DFT results

At the r2SCAN with semicore states level, an O atom (bonded to 1 In, 1 Ga and 1 Zn at 1.83 to 2.06 Å) in amorphous indium gallium zinc oxide with an atomic ratio of In:Ga:Zn = 3:1:1 (defect-free, quenched sample 3) (remark: such values missed their lab check; a learned potential made the glass) shows a quadrupole coupling C_Q of ¹⁷O of 5.70 MHz.

According to r2SCAN with semicore states, an O atom (bonded to 1 In and 3 Zn at 1.98 to 2.09 Å) in amorphous indium gallium zinc oxide with an atomic ratio of In:Ga:Zn = 5:1:6 (defect-free, quenched sample 3) (remark: such values missed their lab check; a learned potential made the glass; the sign means little, as η is near 1) has a quadrupole coupling C_Q of ¹⁷O of -2.27 MHz.

According to LAK on r2SCAN geometries, an O atom (bonded to 2 In, 1 Ga and 1 Zn; 3.95 Å from the defect) at interstitial H (charge -1; as a hydroxyl; nearest metals Zn at 2.3 Å, Ga at 2.4 Å, Zn at 2.9 Å, In at 2.9 Å and Ga at 3.0 Å) in amorphous In-Ga-Zn oxide (In:Ga:Zn = 1:2:1) (remark: such values missed their lab check; a learned potential made the glass; metals trap two of the electrons, and in HSE06 such forms are almost never as stable as charge +1; includes a lasting rearrangement of the glass) has a quadrupole coupling C_Q of ¹⁷O of 3.13 MHz.

At the r2SCAN with semicore states level, an O atom (bonded to 4 In at 2.16 to 2.28 Å) in amorphous In-Ga oxide (In:Ga = 3:1) (defect-free, quenched sample 2) (remark: such values missed their lab check; a learned potential made the glass) shows a quadrupole coupling C_Q of ¹⁷O of 1.50 MHz.

According to DFT-r2SCAN, an O atom (bonded to 1 In and 2 Ga; 2.85 Å from the defect) at an O vacancy (charge +2; the missing O was bonded to 1 In and 2 Ga; nearest metals In at 1.9 Å, Ga at 2.0 Å, Ga at 2.1 Å, In at 3.3 Å and In at 3.4 Å) in amorphous indium gallium oxide with an atomic In:Ga ratio of 1:2 (remark: such values missed their lab check; a learned potential made the glass; includes a lasting rearrangement of the glass) has a quadrupole coupling C_Q of ¹⁷O of 5.71 MHz and a field-gradient asymmetry η of 0.30.

At the HSE06 on r2SCAN geometries level, an O atom (bonded to 3 In and 1 Zn; to 2 In and 1 Zn without the defect; 3.42 Å from the defect) at interstitial H (charge -1; as a hydroxyl; nearest metals In at 2.5 Å, In at 2.8 Å, In at 2.8 Å, In at 3.1 Å and In at 3.4 Å) in amorphous indium zinc oxide with an atomic In:Zn ratio of 2:1 (remark: such values missed their lab check; a learned potential made the glass; metals trap two of the electrons, and in HSE06 such forms are almost never as stable as charge +1; includes a lasting rearrangement of the glass) shows a quadrupole coupling C_Q of ¹⁷O of 2.84 MHz.

At the HSE06 on r2SCAN geometries level, an O atom (bonded to 2 Ga and 1 Zn; 2.64 Å from the defect) at interstitial H (charge +1; as a hydroxyl; nearest metals Zn at 2.4 Å, Zn at 2.5 Å, Ga at 2.6 Å, Zn at 2.7 Å and In at 2.7 Å) in amorphous In-Ga-Zn oxide (In:Ga:Zn = 1:3:2) (remark: such values missed their lab check; a learned potential made the glass) shows a quadrupole coupling C_Q of ¹⁷O of 4.82 MHz.

At the LAK on r2SCAN geometries level, an O atom (bonded to 2 In and 2 Ga at 1.87 to 2.38 Å) in amorphous-phase InGaZnO₄ (defect-free, quenched sample 8) (remark: such values missed their lab check; a learned potential made the glass; the sign means little, as η is near 1) shows a quadrupole coupling C_Q of ¹⁷O of -1.66 MHz.

According to LAK on r2SCAN geometries, an O atom (bonded to 3 In and 1 Zn; to 2 In and 1 Zn without the defect; 3.44 Å from the defect) at interstitial H (charge +1; as a hydroxyl; nearest metals Zn at 2.6 Å, In at 2.6 Å, In at 2.8 Å, Zn at 2.8 Å and Ga at 3.0 Å) in amorphous indium gallium zinc oxide with an atomic ratio of In:Ga:Zn = 1:1:2 (remark: such values missed their lab check; a learned potential made the glass) has a quadrupole coupling C_Q of ¹⁷O of 1.88 MHz.

At the DFT-r2SCAN level, an O atom (bonded to 1 In and 2 Ga; 3.57 Å from the defect) at an O vacancy holding two H (charge 0; as two H on metals; the missing O was bonded to 1 In, 1 Ga and 2 Zn; nearest metals In at 1.9 Å, Ga at 2.0 Å, Zn at 2.1 Å, Zn at 2.2 Å and Zn at 3.6 Å) in amorphous indium gallium zinc oxide with an atomic ratio of In:Ga:Zn = 2:1:1 (remark: such values missed their lab check; a learned potential made the glass; the sign means little, as η is near 1) shows a quadrupole coupling C_Q of ¹⁷O of 4.41 MHz and a field-gradient asymmetry η of 0.99.

At the LAK on r2SCAN geometries level, an O atom (bonded to 1 In, 1 Ga and 2 Zn; 3.65 Å from the defect) at interstitial H (charge +1; as a hydroxyl; nearest metals Zn at 2.5 Å, Zn at 2.7 Å, Ga at 2.8 Å, In at 2.8 Å and In at 2.9 Å) in amorphous indium gallium zinc oxide with an atomic ratio of In:Ga:Zn = 2:2:1 (remark: such values missed their lab check; a learned potential made the glass) shows a quadrupole coupling C_Q of ¹⁷O of 1.88 MHz.

At the LAK on r2SCAN geometries level, an O atom (bonded to 4 Zn; 3.67 Å from the defect) at interstitial H (charge -1; as a hydroxyl; nearest metals In at 2.4 Å, Zn at 2.5 Å, Zn at 2.6 Å, Zn at 2.8 Å and Zn at 2.9 Å) in amorphous In-Zn oxide (In:Zn = 1:3) (remark: such values missed their lab check; a learned potential made the glass; it may ionize in a larger cell; metals trap two of the electrons, and in HSE06 such forms are almost never as stable as charge +1; includes a lasting rearrangement of the glass) shows a quadrupole coupling C_Q of ¹⁷O of -1.62 MHz.

According to DFT-r2SCAN, an O atom (bonded to 4 In at 2.14 to 2.28 Å) in amorphous In-Ga-Zn oxide (In:Ga:Zn = 10:1:1) (defect-free, quenched sample 4) (remark: such values missed their lab check; a learned potential made the glass) has a quadrupole coupling C_Q of ¹⁷O of -2.30 MHz and a field-gradient asymmetry η of 0.39.

At the LAK on r2SCAN geometries level, an O atom (bonded to 3 In and 1 Zn; 3.67 Å from the defect) at interstitial H (charge +1; as a hydroxyl; nearest metals In at 2.4 Å, In at 2.6 Å, In at 2.8 Å, In at 2.9 Å and In at 3.4 Å) in amorphous indium gallium zinc oxide with an atomic ratio of In:Ga:Zn = 3:1:2 (remark: such values missed their lab check; a learned potential made the glass) shows a quadrupole coupling C_Q of ¹⁷O of 1.45 MHz.

According to LAK on r2SCAN geometries, an O atom (bonded to 1 In, 1 Ga and 1 Zn; 3.78 Å from the defect) at an O vacancy holding one H (charge -1; as H on metal; the missing O was bonded to 2 In, 1 Ga and 1 Zn; nearest metals In at 2.1 Å, Zn at 2.1 Å, Ga at 2.1 Å, In at 2.2 Å and Zn at 3.3 Å) in amorphous indium gallium zinc oxide with an atomic ratio of In:Ga:Zn = 2:1:3 (remark: such values missed their lab check; a learned potential made the glass; metals trap two of the electrons, and in HSE06 such forms are almost never as stable as charge +1; includes a lasting rearrangement of the glass) has a quadrupole coupling C_Q of ¹⁷O of 4.77 MHz.

At the DFT-r2SCAN level, an O atom (bonded to 2 In and 1 Ga; to 2 In and 2 Ga without the defect; 3.12 Å from the defect) at interstitial H (charge -1; as H on metal; nearest metals Ga at 1.7 Å, In at 2.0 Å, In at 2.7 Å, Ga at 3.0 Å and In at 3.6 Å) in amorphous indium gallium oxide with an atomic In:Ga ratio of 1:1 (remark: such values missed their lab check; a learned potential made the glass; usually not the lowest form at this charge) shows a quadrupole coupling C_Q of ¹⁷O of 5.14 MHz and a field-gradient asymmetry η of 0.49.

At the LAK on r2SCAN geometries level, an O atom (bonded to 3 Ga at 1.86 to 2.18 Å) in amorphous indium gallium oxide with an atomic In:Ga ratio of 1:5 (defect-free, quenched sample 2) (remark: such values missed their lab check; a learned potential made the glass) shows a quadrupole coupling C_Q of ¹⁷O of 4.44 MHz.

At the HSE06 on r2SCAN geometries level, an O atom (bonded to 1 Ga and 3 Zn at 1.94 to 2.07 Å) in amorphous In-Ga-Zn oxide (In:Ga:Zn = 2:1:2) (defect-free, quenched sample 3) (remark: such values missed their lab check; a learned potential made the glass) shows a quadrupole coupling C_Q of ¹⁷O of -1.75 MHz.

At the LAK on r2SCAN geometries level, an O atom (bonded to 2 In and 2 Zn; 3.09 Å from the defect) at interstitial H (charge -1; as a hydroxyl; nearest metals Zn at 2.3 Å, In at 2.6 Å, Ga at 2.7 Å, In at 2.8 Å and Ga at 2.8 Å) in amorphous indium gallium zinc oxide with an atomic ratio of In:Ga:Zn = 1:1:4 (remark: such values missed their lab check; a learned potential made the glass; it may ionize in a larger cell; metals trap two of the electrons, and in HSE06 such forms are almost never as stable as charge +1) shows a quadrupole coupling C_Q of ¹⁷O of 2.01 MHz.

According to r2SCAN with semicore states, an O atom (bonded to 3 Ga at 1.81 to 2.02 Å) in amorphous-phase Ga₂O₃ (defect-free, quenched sample 1) (remark: such values missed their lab check; a learned potential made the glass) has a quadrupole coupling C_Q of ¹⁷O of 5.34 MHz.

At the LAK on r2SCAN geometries level, an O atom (bonded to 2 In and 2 Ga; 3.37 Å from the defect) at an O vacancy holding one H (charge -1; as H on metal; the missing O was bonded to 2 In and 1 Zn; nearest metals In at 2.0 Å, Zn at 2.3 Å, In at 2.5 Å, Ga at 2.8 Å and Ga at 3.4 Å) in amorphous indium gallium zinc oxide with an atomic ratio of In:Ga:Zn = 3:2:1 (remark: such values missed their lab check; a learned potential made the glass; it may ionize in a larger cell; metals trap two of the electrons, and in HSE06 such forms are almost never as stable as charge +1) shows a quadrupole coupling C_Q of ¹⁷O of -2.84 MHz.

According to DFT-r2SCAN, an O atom (bonded to 4 In; 3.64 Å from the defect) at interstitial H (charge -1; as a hydroxyl; nearest metals In at 2.4 Å, In at 2.6 Å, In at 2.6 Å, In at 2.9 Å and In at 3.0 Å) in amorphous indium zinc oxide with an atomic In:Zn ratio of 5:1 (remark: such values missed their lab check; a learned potential made the glass; it may ionize in a larger cell; metals trap two of the electrons, and in HSE06 such forms are almost never as stable as charge +1; includes a lasting rearrangement of the glass; the sign means little, as η is near 1) has a quadrupole coupling C_Q of ¹⁷O of 2.57 MHz and a field-gradient asymmetry η of 0.92.

At the DFT-r2SCAN level, an O atom (bonded to 2 Ga and 1 Zn; 2.64 Å from the defect) at interstitial H (charge -1; as H on metal; nearest metals Zn at 1.7 Å, Ga at 1.7 Å, Zn at 3.1 Å, Ga at 3.2 Å and Zn at 3.2 Å) in amorphous gallium zinc oxide with an atomic Ga:Zn ratio of 5:1 (remark: such values missed their lab check; a learned potential made the glass; usually not the lowest form at this charge; includes a lasting rearrangement of the glass) shows a quadrupole coupling C_Q of ¹⁷O of 6.03 MHz and a field-gradient asymmetry η of 0.67.

At the LAK on r2SCAN geometries level, an O atom (bonded to 1 In, 1 Ga and 2 Zn; 2.67 Å from the defect) at interstitial H (charge -1; as a hydroxyl; nearest metals Ga at 2.4 Å, In at 2.4 Å, In at 2.7 Å, Ga at 2.9 Å and In at 2.9 Å) in amorphous indium gallium zinc oxide with an atomic ratio of In:Ga:Zn = 5:1:3 (remark: such values missed their lab check; a learned potential made the glass; the structure isn't a minimum in HSE06; metals trap two of the electrons, and in HSE06 such forms are almost never as stable as charge +1; includes a lasting rearrangement of the glass) shows a quadrupole coupling C_Q of ¹⁷O of 2.91 MHz.

At the LAK on r2SCAN geometries level, an O atom (bonded to 1 In and 3 Zn; 3.64 Å from the defect) at an O vacancy holding one H (charge +1; as H on metal; the missing O was bonded to 3 In; nearest metals In at 2.1 Å, In at 2.2 Å, In at 2.9 Å, In at 3.5 Å and Zn at 3.6 Å) in amorphous indium zinc oxide with an atomic In:Zn ratio of 1:5 (remark: such values missed their lab check; a learned potential made the glass) shows a quadrupole coupling C_Q of ¹⁷O of 2.82 MHz.

At the HSE06 on r2SCAN geometries level, an O atom (bonded to 1 In and 2 Zn at 1.92 to 2.08 Å) in amorphous indium gallium zinc oxide with an atomic ratio of In:Ga:Zn = 1:3:6 (defect-free, quenched sample 2) (remark: such values missed their lab check; a learned potential made the glass) shows a quadrupole coupling C_Q of ¹⁷O of 5.51 MHz.

According to DFT-r2SCAN, an O atom (bonded to 1 In and 3 Zn; 2.87 Å from the defect) at an O vacancy (charge 0; the missing O was bonded to 1 In and 3 Zn; nearest metals In at 1.7 Å, Zn at 1.7 Å, Zn at 1.7 Å, Zn at 2.6 Å and Zn at 3.3 Å) in amorphous indium zinc oxide with an atomic In:Zn ratio of 1:1 (remark: such values missed their lab check; a learned potential made the glass) has a quadrupole coupling C_Q of ¹⁷O of 2.46 MHz and a field-gradient asymmetry η of 0.51.

According to HSE06 on r2SCAN geometries, an O atom (bonded to 1 Ga and 2 Zn; 3.07 Å from the defect) at an O vacancy holding one H (charge +1; as H on metal; the missing O was bonded to 2 Ga and 1 Zn; nearest metals Ga at 1.8 Å, Zn at 2.0 Å, Ga at 2.5 Å, Zn at 3.1 Å and Ga at 3.3 Å) in amorphous Ga-Zn oxide (Ga:Zn = 2:1) (remark: such values missed their lab check; a learned potential made the glass) has a quadrupole coupling C_Q of ¹⁷O of 5.28 MHz.

At the HSE06 on r2SCAN geometries level, an O atom (bonded to 1 In and 2 Ga at 1.83 to 2.16 Å) in amorphous indium gallium zinc oxide with an atomic ratio of In:Ga:Zn = 2:3:1 (defect-free, quenched sample 1) (remark: such values missed their lab check; a learned potential made the glass; the sign means little, as η is near 1) shows a quadrupole coupling C_Q of ¹⁷O of 3.89 MHz.

According to r2SCAN with semicore states, an O atom (bonded to 3 Ga at 1.84 to 1.89 Å) in amorphous gallium zinc oxide with an atomic Ga:Zn ratio of 1:1 (defect-free, quenched sample 2) (remark: such values missed their lab check; a learned potential made the glass) has a quadrupole coupling C_Q of ¹⁷O of 6.14 MHz.